Relaxed structures from a DFT study of these cases:
- (cyclopentadienyl)tris(dimethylamido)zirconium adsorbed on a full inhibitor layer of (dimethylamino)trimethylsilane (bound by SiMe3(NMe2) → SiC5H14N* + ½ H2; 2.0 per nm²) on bare W(110)
- the reaction ZrCp(NMe2)3 → C11H22N3Zr* + H* (by C-H scission; ZrCp(NMe2)3 = (cyclopentadienyl)tris(dimethylamido)zirconium) at a full inhibitor layer of (dimethylamino)trimethylsilane (bound by SiMe3(NMe2) → SiC5H14N* + ½ H2; 2.0 per nm²) on bare W(110)
- the reaction ZrCp(NMe2)3 → Zr(C5H5)(NMe2)2* + NMe2* (ZrCp(NMe2)3 = (cyclopentadienyl)tris(dimethylamido)zirconium) at a full inhibitor layer of (dimethylamino)trimethylsilane (bound by SiMe3(NMe2) → SiC5H14N* + ½ H2; 2.0 per nm²) on bare W(110)
- the reaction [C5H14NSi]* + ZrCp(NMe2)3 → NMe2* + [C5H14NSi]Zr(C5H5)(NMe2)2* (ZrCp(NMe2)3 = (cyclopentadienyl)tris(dimethylamido)zirconium) at a full inhibitor layer of (dimethylamino)trimethylsilane (bound by SiMe3(NMe2) → SiC5H14N* + ½ H2; 2.0 per nm²) on bare W(110)
- (cyclopentadienyl)tris(dimethylamido)zirconium adsorbed on a full inhibitor layer of (dimethylamino)trimethylsilane (bound by SiMe3(NMe2) → SiC5H14N* + ½ H2; 2.0 per nm²), less one molecule per cell, on bare W(110)
- the reaction ZrCp(NMe2)3 → C11H22N3Zr* + H* (by C-H scission; ZrCp(NMe2)3 = (cyclopentadienyl)tris(dimethylamido)zirconium) at a full inhibitor layer of (dimethylamino)trimethylsilane (bound by SiMe3(NMe2) → SiC5H14N* + ½ H2; 2.0 per nm²), less one molecule per cell, on bare W(110)

They can include metastable forms and reference structures, such as a clean host or a free molecule. Learned potentials proposed many of the starting structures, and made any amorphous part.

A slab (C21H51N5Si2W84Zr), relaxed in r2SCAN+rVV10 with the first 42 atoms held:
164
Lattice="12.9382 0 0 -5.9863 11.47 0 0 0 27.5" pbc="T T F"
W 3.862 0.273 6
W 11.586 0.819 6
W 6.373 1.365 6
W 1.159 1.912 6
W 8.883 2.458 6
W 3.669 3.004 6
W -1.545 3.55 6
W 6.179 4.096 6
W 0.965 4.643 6
W 8.69 5.189 6
W 3.476 5.735 6
W -1.738 6.281 6
W 5.986 6.827 6
W 0.772 7.374 6
W 8.497 7.92 6
W 3.283 8.466 6
W -1.931 9.012 6
W 5.793 9.558 6
W 0.579 10.104 6
W -4.635 10.651 6
W 3.09 11.197 6
W 0 0 8.235
W 7.724 0.546 8.235
W 2.51 1.092 8.235
W 10.235 1.639 8.235
W 5.021 2.185 8.235
W -0.193 2.731 8.235
W 7.531 3.277 8.235
W 2.317 3.823 8.235
W 10.042 4.37 8.235
W 4.828 4.916 8.235
W -0.386 5.462 8.235
W 7.338 6.008 8.235
W 2.124 6.554 8.235
W -3.09 7.101 8.235
W 4.635 7.647 8.235
W -0.579 8.193 8.235
W 7.145 8.739 8.235
W 1.931 9.285 8.235
W -3.283 9.832 8.235
W 4.441 10.378 8.235
W -0.772 10.924 8.235
W 3.883 0.268 10.447
W 11.583 0.819 10.479
W 6.37 1.385 10.463
W 1.16 1.933 10.479
W 8.885 2.461 10.486
W 3.659 2.996 10.494
W -1.555 3.549 10.456
W 6.181 4.117 10.481
W 0.95 4.64 10.456
W 8.684 5.185 10.491
W 3.462 5.715 10.481
W -1.745 6.266 10.472
W 5.978 6.83 10.475
W 0.783 7.385 10.478
W 8.488 7.906 10.475
W 3.285 8.473 10.482
W -1.933 9.011 10.462
W 5.805 9.555 10.454
W 0.587 10.108 10.488
W -4.63 10.669 10.47
W 3.08 11.187 10.478
W 10.265 1.64 12.625
W 5.071 2.199 12.626
W 4.823 4.941 12.613
W -0.403 5.476 12.601
W 2.113 6.539 12.617
W -3.102 7.081 12.627
W 4.597 7.674 12.607
W -0.593 8.184 12.622
W 7.148 8.785 12.609
W -3.259 9.789 12.612
W 4.438 10.371 12.636
W -0.737 10.895 12.595
W 0.019 0.011 12.651
W 7.754 0.506 12.657
W 2.601 1.033 12.678
W -0.198 2.734 12.653
W 7.553 3.26 12.662
W 10.01 4.383 12.722
W 7.321 6.063 12.749
W 2.285 3.86 12.833
W 1.888 9.223 12.821
C 9.339 0.285 14.319
C 1.013 1.274 14.5
C 0.954 2.824 14.63
C 8.952 3.784 14.64
H 4.095 10.889 14.559
C 3.254 2.129 14.662
H 7.903 3.319 14.698
C 2.443 0.892 14.823
H 9.876 1.124 14.83
C 2.365 3.33 14.904
H 0.237 0.656 14.995
H 4.277 2.158 15.05
H 5.113 5.817 15.134
N 7.21 6.094 15.135
H 9.529 3.024 15.183
H 0.158 3.31 15.192
H -2.747 7.266 15.217
N 1.914 9.31 15.196
H -3.224 11.412 15.23
H 5.576 0.099 15.323
H 6.203 7.94 15.336
H 7.967 8.071 15.296
H -0.212 9.272 15.348
H 6.05 4.329 15.39
H 2.918 7.479 15.473
H 3.981 8.886 15.479
C 6.003 5.392 15.629
H 0.588 7.711 15.559
Si 2.073 11.089 15.561
H 2.536 4.053 15.703
Si 8.706 5.258 15.743
C 7.136 7.473 15.672
C 3.01 8.516 15.81
C 0.657 8.778 15.786
H 6.501 1.481 15.883
C 6.399 0.396 15.978
H -1.9 5.978 16.044
C -2.859 6.502 15.998
H 11.65 1.997 16.274
H -3.815 9.654 16.623
H 5.893 5.523 16.713
H -1.601 3.662 16.78
H 7.151 7.469 16.772
Zr 1.731 1.804 16.916
H 4.195 3.821 16.867
H 2.95 8.554 16.905
H 0.652 8.916 16.877
H 6.143 0.159 17.018
H -3.017 7.02 16.951
H 6.629 10.172 16.992
C -1.253 2.677 17.133
H 4 10.904 17.192
C 2.967 11.255 17.216
H -2.645 10.77 17.354
H 8.971 0.849 17.478
H 7.629 3.791 17.486
C 8.331 4.628 17.484
C -3.642 10.332 17.476
N -4.655 11.363 17.585
N 0.072 2.744 17.705
H 5.388 2.832 17.717
C 4.391 3.291 17.799
C 6.978 10.792 17.837
H 10.949 2.316 17.867
H 9.263 4.276 17.935
H 12.23 0.11 18.007
H 2.443 10.736 18.024
N 3.373 2.299 18.068
H 7.933 5.406 18.142
H -3.616 9.712 18.385
H 4.449 4.041 18.604
H -0.237 4.603 18.671
H 6.99 10.143 18.727
C 0.082 3.573 18.894
H 4.667 1.095 19.236
C 3.684 1.588 19.297
H 1.084 3.615 19.324
H 2.929 0.829 19.507
H -0.604 3.181 19.661
H 3.723 2.277 20.153

A slab (C21H51N5Si2W84Zr), relaxed in r2SCAN+rVV10 with the first 42 atoms held:
164
Lattice="12.9382 0 0 -5.9863 11.47 0 0 0 27.5" pbc="T T F"
W 3.862 0.273 6
W 11.586 0.819 6
W 6.373 1.365 6
W 1.159 1.912 6
W 8.883 2.458 6
W 3.669 3.004 6
W -1.545 3.55 6
W 6.179 4.096 6
W 0.965 4.643 6
W 8.69 5.189 6
W 3.476 5.735 6
W -1.738 6.281 6
W 5.986 6.827 6
W 0.772 7.374 6
W 8.497 7.92 6
W 3.283 8.466 6
W -1.931 9.012 6
W 5.793 9.558 6
W 0.579 10.104 6
W -4.635 10.651 6
W 3.09 11.197 6
W 0 0 8.235
W 7.724 0.546 8.235
W 2.51 1.092 8.235
W 10.235 1.639 8.235
W 5.021 2.185 8.235
W -0.193 2.731 8.235
W 7.531 3.277 8.235
W 2.317 3.823 8.235
W 10.042 4.37 8.235
W 4.828 4.916 8.235
W -0.386 5.462 8.235
W 7.338 6.008 8.235
W 2.124 6.554 8.235
W -3.09 7.101 8.235
W 4.635 7.647 8.235
W -0.579 8.193 8.235
W 7.145 8.739 8.235
W 1.931 9.285 8.235
W -3.283 9.832 8.235
W 4.441 10.378 8.235
W -0.772 10.924 8.235
W 3.884 0.268 10.451
W 11.585 0.819 10.475
W 6.37 1.384 10.466
W 1.162 1.933 10.479
W 8.885 2.461 10.486
W 3.658 2.992 10.496
W -1.556 3.551 10.452
W 6.18 4.114 10.481
W 0.95 4.641 10.455
W 8.684 5.184 10.49
W 3.461 5.715 10.48
W -1.746 6.268 10.472
W 5.978 6.828 10.473
W 0.783 7.386 10.479
W 8.488 7.906 10.476
W 3.284 8.473 10.481
W -1.933 9.012 10.463
W 5.805 9.553 10.451
W 0.588 10.108 10.49
W -4.628 10.671 10.473
W 3.08 11.187 10.477
W 0.024 0.005 12.645
W 10.271 1.643 12.618
W 5.076 2.194 12.627
W -0.203 2.741 12.643
W 4.818 4.935 12.611
W -0.404 5.479 12.6
W 2.111 6.542 12.618
W -3.106 7.083 12.629
W 4.595 7.671 12.605
W -0.59 8.187 12.623
W 7.148 8.78 12.607
W -3.26 9.788 12.617
W 4.441 10.366 12.63
W -0.735 10.897 12.598
W 7.759 0.505 12.66
W 2.597 1.026 12.707
W 7.557 3.259 12.663
W 10.01 4.386 12.723
W 7.314 6.06 12.746
W 2.284 3.86 12.825
W 1.89 9.225 12.826
C 9.369 0.289 14.308
C 1.036 1.257 14.497
H 4.138 10.897 14.539
C 0.933 2.802 14.624
C 8.961 3.796 14.647
C 3.245 2.131 14.694
H 7.924 3.307 14.704
C 2.461 0.881 14.845
H 9.92 1.133 14.801
H 0.234 0.633 14.933
C 2.345 3.333 14.894
H 4.267 2.178 15.081
H 5.083 5.754 15.115
N 7.173 6.072 15.124
H 9.558 3.052 15.191
H 0.124 3.264 15.196
H -2.86 7.341 15.191
N 1.935 9.33 15.211
H 6.127 7.894 15.315
H 7.888 8.063 15.295
H 5.68 0.196 15.395
H 6.046 4.284 15.382
H -0.189 9.356 15.377
H -3.211 11.453 15.37
H 2.888 7.468 15.472
H 3.989 8.847 15.474
C 5.98 5.347 15.615
H 0.563 7.769 15.57
Si 2.154 11.099 15.59
H 2.499 4.081 15.677
Si 8.688 5.275 15.736
C 7.065 7.447 15.66
C 3.011 8.501 15.813
C 0.666 8.832 15.806
C 6.519 0.454 16.042
H 6.658 1.537 15.963
H -1.932 6.087 15.981
C -2.915 6.564 15.967
H -4.883 10.34 16.024
H 5.861 5.482 16.697
H 7.069 7.441 16.761
Zr 1.662 1.983 16.906
H -1.397 4.089 16.907
H -3.068 7.073 16.926
H 2.962 8.534 16.908
H 0.672 8.96 16.898
H 6.569 10.081 16.937
H 11.697 2.325 16.983
C -5.315 10.391 17.026
H 6.271 0.211 17.082
H 4.056 3.954 17.083
H 4.15 10.865 17.117
C 3.126 11.234 17.204
H 9.166 0.825 17.474
C -1.012 3.257 17.517
H 7.622 3.823 17.499
C 8.328 4.657 17.483
N 0.788 0.24 17.606
H 5.341 2.847 17.586
H -4.811 9.634 17.647
N 0.407 3.372 17.775
C 4.354 3.25 17.862
H 9.262 4.304 17.928
H 0.444 5.484 17.939
N 3.375 2.199 18.025
H 2.643 10.715 18.037
H 7.94 5.442 18.14
H -1.588 3.241 18.455
C 0.728 4.579 18.501
H 1.8 4.627 18.703
H 12.021 0 18.843
H 4.49 3.824 18.792
C 0.148 0.266 18.912
H 4.746 0.837 18.887
C 3.766 1.295 19.09
H 3.036 0.493 19.204
H 0.223 1.257 19.363
H 0.2 4.621 19.466
H -5.369 11.013 19.598
H 3.851 1.824 20.051

A slab (C10H28N2Si2W84), relaxed in r2SCAN+rVV10 with the first 42 atoms held:
126
Lattice="12.9382 0 0 -5.9863 11.47 0 0 0 25" pbc="T T F"
W 3.862 0.273 6
W 11.586 0.819 6
W 6.373 1.365 6
W 1.159 1.912 6
W 8.883 2.458 6
W 3.669 3.004 6
W -1.545 3.55 6
W 6.179 4.096 6
W 0.965 4.643 6
W 8.69 5.189 6
W 3.476 5.735 6
W -1.738 6.281 6
W 5.986 6.827 6
W 0.772 7.374 6
W 8.497 7.92 6
W 3.283 8.466 6
W -1.931 9.012 6
W 5.793 9.558 6
W 0.579 10.104 6
W -4.635 10.651 6
W 3.09 11.197 6
W 0 0 8.235
W 7.724 0.546 8.235
W 2.51 1.092 8.235
W 10.235 1.639 8.235
W 5.021 2.185 8.235
W -0.193 2.731 8.235
W 7.531 3.277 8.235
W 2.317 3.823 8.235
W 10.042 4.37 8.235
W 4.828 4.916 8.235
W -0.386 5.462 8.235
W 7.338 6.008 8.235
W 2.124 6.554 8.235
W -3.09 7.101 8.235
W 4.635 7.647 8.235
W -0.579 8.193 8.235
W 7.145 8.739 8.235
W 1.931 9.285 8.235
W -3.283 9.832 8.235
W 4.441 10.378 8.235
W -0.772 10.924 8.235
W 3.859 0.27 10.471
W 11.577 0.814 10.476
W 6.362 1.37 10.452
W 1.158 1.912 10.473
W 8.881 2.457 10.48
W 3.666 3.004 10.471
W -1.535 3.546 10.46
W 6.184 4.109 10.479
W 0.965 4.646 10.468
W 8.684 5.192 10.481
W 3.477 5.73 10.47
W -1.739 6.277 10.474
W 5.98 6.834 10.464
W 0.784 7.388 10.482
W 8.491 7.916 10.484
W 3.283 8.471 10.48
W -1.932 9.013 10.469
W 5.804 9.551 10.453
W 0.582 10.11 10.484
W -4.637 10.656 10.475
W 3.076 11.186 10.482
W 0.014 0.014 12.632
W 2.509 1.098 12.643
W 5.028 2.183 12.618
W -0.207 2.725 12.627
W 2.308 3.816 12.636
W 4.808 4.906 12.631
W -0.396 5.465 12.639
W 2.131 6.541 12.621
W -3.066 7.15 12.644
W 4.642 7.635 12.612
W -0.594 8.195 12.625
W 7.147 8.736 12.627
W -3.284 9.839 12.637
W 4.439 10.359 12.624
W -0.766 10.927 12.623
W 7.748 0.536 12.662
W 10.239 1.663 12.651
W 7.496 3.252 12.654
W 10.042 4.384 12.656
W 7.373 5.999 12.697
W 1.894 9.231 12.806
C 9.362 0.281 14.317
C 8.287 4.636 14.327
H 4.149 10.903 14.538
H 7.794 3.642 14.641
H 9.402 4.413 14.568
H 9.888 1.149 14.808
H 6.086 8.244 15.228
N 1.872 9.33 15.172
H 4.802 6.032 15.284
H -0.253 9.476 15.331
H 5.73 0.334 15.399
H 2.699 7.408 15.45
H 3.89 8.712 15.441
H -3.369 7.551 15.464
H 0.408 7.841 15.488
Si 2.171 11.079 15.619
C 0.568 8.892 15.745
C 2.892 8.433 15.778
H 6.782 1.582 16.021
Si 8.1 5.593 15.989
H -2.447 6.162 16.044
C 6.58 0.507 16.059
C 5.36 5.796 16.212
N 6.642 6.465 16.239
C -3.374 6.725 16.185
C 6.532 7.901 16.185
H 5.476 4.711 16.25
H 7.507 8.379 16.274
H 0.574 8.99 16.839
H 2.844 8.472 16.872
H 5.89 8.267 16.998
H 6.301 0.247 17.086
H 9.081 3.601 17.094
H 4.735 6.106 17.06
H 4.172 10.721 17.11
H 7.322 3.565 17.235
H -3.359 7.158 17.19
C 3.159 11.115 17.217
C 8.196 4.221 17.264
H 9.229 0.69 17.531
H 2.663 10.575 18.027
H 8.263 4.637 18.272

A slab (C21H51N5Si2W84Zr), relaxed in r2SCAN+rVV10 with the first 42 atoms held:
164
Lattice="12.9382 0 0 -5.9863 11.47 0 0 0 27.5" pbc="T T F"
W 3.862 0.273 6
W 11.586 0.819 6
W 6.373 1.365 6
W 1.159 1.912 6
W 8.883 2.458 6
W 3.669 3.004 6
W -1.545 3.55 6
W 6.179 4.096 6
W 0.965 4.643 6
W 8.69 5.189 6
W 3.476 5.735 6
W -1.738 6.281 6
W 5.986 6.827 6
W 0.772 7.374 6
W 8.497 7.92 6
W 3.283 8.466 6
W -1.931 9.012 6
W 5.793 9.558 6
W 0.579 10.104 6
W -4.635 10.651 6
W 3.09 11.197 6
W 0 0 8.235
W 7.724 0.546 8.235
W 2.51 1.092 8.235
W 10.235 1.639 8.235
W 5.021 2.185 8.235
W -0.193 2.731 8.235
W 7.531 3.277 8.235
W 2.317 3.823 8.235
W 10.042 4.37 8.235
W 4.828 4.916 8.235
W -0.386 5.462 8.235
W 7.338 6.008 8.235
W 2.124 6.554 8.235
W -3.09 7.101 8.235
W 4.635 7.647 8.235
W -0.579 8.193 8.235
W 7.145 8.739 8.235
W 1.931 9.285 8.235
W -3.283 9.832 8.235
W 4.441 10.378 8.235
W -0.772 10.924 8.235
W 6.361 1.376 10.446
W 3.871 0.272 10.457
W 11.582 0.842 10.467
W 1.161 1.906 10.519
W 8.879 2.464 10.468
W 3.646 2.984 10.484
W -1.539 3.553 10.483
W 6.179 4.115 10.461
W 0.953 4.613 10.5
W 8.682 5.185 10.483
W 3.46 5.72 10.468
W -1.743 6.259 10.478
W 5.976 6.836 10.457
W 0.784 7.376 10.491
W 8.491 7.907 10.46
W 3.281 8.473 10.481
W -1.923 9.01 10.454
W 5.808 9.569 10.453
W 0.593 10.101 10.487
W -4.624 10.668 10.471
W 3.077 11.187 10.466
W 7.756 0.531 12.64
W 10.241 1.665 12.586
W 5.05 2.149 12.588
W 7.514 3.278 12.635
W 4.836 4.941 12.553
W -0.39 5.445 12.647
W 2.123 6.56 12.601
W -3.096 7.066 12.608
W 4.591 7.681 12.606
W -0.561 8.197 12.641
W 7.131 8.752 12.581
W -3.237 9.789 12.573
W 4.423 10.374 12.619
W -0.726 10.924 12.6
W 9.934 4.387 12.725
W 7.309 6.096 12.723
W 6.948 11.453 12.729
W 2.538 1.052 12.755
W -0.224 2.723 12.803
W 2.379 3.757 12.794
W 1.873 9.244 12.843
H -2.236 8.324 13.729
C 9.345 0.339 14.275
H 4.13 10.949 14.503
H 7.48 3.81 14.581
C 8.629 3.884 14.636
H 9.919 1.208 14.682
H 5.017 3.343 14.704
H 0.499 5.065 14.728
N 2.059 0.323 14.836
H -3.112 9.831 14.843
C -5.359 11.407 14.844
H -1.296 4.993 14.874
H 3.336 5.985 15.024
H 6.767 8.451 15.029
N -0.317 3.138 15.109
N 2.974 3.921 15.092
H 8.862 2.97 15.192
N 7.291 6.422 15.177
H 5.229 6.771 15.215
H 8.517 8.149 15.225
C -0.341 4.588 15.268
N 1.913 9.514 15.296
H 5.852 0.623 15.365
H 4.037 2.097 15.415
H 10.564 3.047 15.394
C 4.194 3.19 15.443
H 5.686 5.085 15.444
H 7.449 10.474 15.404
C -3.066 10.782 15.418
H -2.028 11.114 15.42
H 0.048 0.668 15.458
C 7.528 7.828 15.537
H -0.199 9.624 15.452
Zr 1.641 2.294 15.585
H -2.373 6.798 15.595
H 2.806 7.653 15.613
H 0.478 8.008 15.64
H 3.954 8.984 15.563
C 2.927 5.24 15.716
C 5.953 6.106 15.694
Si 2.215 11.265 15.651
Si 8.538 5.291 15.847
H 11.415 1.578 15.898
C 11.463 2.665 15.865
H 1.903 5.534 15.95
C 2.968 8.681 15.919
C 0.629 9.064 15.884
C 6.644 0.722 16.106
H 6.894 1.786 16.165
H -0.283 4.91 16.318
H 4.567 3.448 16.44
C -2.924 6.298 16.394
H -3.367 10.504 16.434
H 3.502 5.277 16.649
H 7.402 7.989 16.619
H 5.897 6.239 16.784
H -1.446 3.042 16.896
H -2.237 5.651 16.941
H 2.929 8.746 17.014
H 0.634 9.183 16.978
H 6.299 0.395 17.093
H -3.28 7.053 17.102
H 4.241 10.979 17.135
C 3.238 11.402 17.232
H 6.994 3.975 17.354
H 9.334 0.998 17.463
C 7.903 4.571 17.473
H 3.791 1.196 17.741
C 1.588 0.88 17.844
C 2.796 1.61 17.823
H -4.509 11.28 17.784
H 8.675 3.905 17.874
H -0.516 1.517 18.034
C 0.525 1.788 17.973
C 2.468 2.978 17.957
C 1.064 3.092 18.034
H 3.167 3.794 18.033
H 2.754 10.938 18.096
H 0.51 4.01 18.164
H 7.711 5.333 18.234
